We ran r²SCAN on Ca<sub>4</sub>ZnIn<sub>3</sub> (P4/mmm) and found that its shear modulus is 24 GPa and its Young's modulus is 60 GPa.

We ran r²SCAN on MnPd<sub>14</sub>Sb (P4/mmm) and found that its shear modulus is 45 GPa and its Young's modulus is 124 GPa.

We ran r²SCAN on Ca<sub>3</sub>Ni<sub>4</sub>Ge<sub>4</sub> (Immm) and found that its shear modulus is 52 GPa and its Young's modulus is 132 GPa.

We ran r²SCAN+U on minrecordite CaZn(CO<sub>3</sub>)<sub>2</sub> and found that its shear modulus is 42 GPa and its Young's modulus is 111 GPa.

When Pr<sub>2</sub>VO<sub>4</sub>(AsO<sub>4</sub>) (I-4m2) is calculated with r²SCAN, the shear modulus is 42 GPa and the Young's modulus is 112 GPa.

We ran r²SCAN on Ti<sub>6</sub>C<sub>3</sub>O<sub>2</sub> (C2/m) and found that its shear modulus is 137 GPa and its Young's modulus is 337 GPa.

We ran r²SCAN+rVV10 on Bi2In4Se9 (P21/m) and found that its shear modulus is 17 GPa and its Young's modulus is 42 GPa.

When Ho<sub>2</sub>CuSb<sub>4</sub> (P-4m2) is calculated with r²SCAN+rVV10, the shear modulus is 39 GPa and the Young's modulus is 101 GPa.

We ran r²SCAN on Y3CBi (Cmmm) and found that its shear modulus is 46 GPa and its Young's modulus is 113 GPa.

We ran r²SCAN on Ca<sub>3</sub>Pd<sub>4</sub>P<sub>4</sub> (Pmmm) and found that its shear modulus is 48 GPa and its Young's modulus is 124 GPa.

We ran r²SCAN on Ta<sub>8</sub>Fe (I4/mmm) and found that its shear modulus is 51 GPa and its Young's modulus is 142 GPa.

We ran r²SCAN+rVV10 on Sr<sub>5</sub>Bi<sub>3</sub>N (I4/mcm) and found that its shear modulus is 22 GPa and its Young's modulus is 54 GPa.